First-principles data

Task: estimate the optB88-vdW result for rhombohedral SnPt2Se6 [#148].
Answer: electronic DOS in a window of about ±0.4 eV centered on the Fermi energy 0.163 states/eV per atom